DFT results

Q: What does AM05 give for VNbZrCaO8 (I-4m2, tetragonal) (remark: doubtful: it includes the strain energy of another functional's geometry)?
A: The energy of mixing from CaZrV2O8 and CaZrNb2O8 in the I-4m2 structure is -10.74 meV/atom.